Calculated properties

crystal	case	functional	remark	initial-state Ga 1s binding-energy shift (relative to its element's mean in the defect-free film) [eV]	initial-state Ga 1s binding-energy shift (relative to the same atom without the defect) [eV]
amorphous InGaZnO4 with a low mass density of 5.53 g cm⁻³	Ga atom (bonded to 5 O; 2.63 Å from the defect) at interstitial H (charge +1; as a hydroxyl; nearest metals In at 2.6 Å, Ga at 2.6 Å, In at 3.0 Å, Ga at 3.0 Å and Zn at 3.5 Å)	r²SCAN	not checked against measurements; a learned potential made the glass; includes a lasting rearrangement of the glass; without the cell's charged background, about 0.2 eV higher per unit of positive charge; with the core hole its sign may differ	-0.35	0.01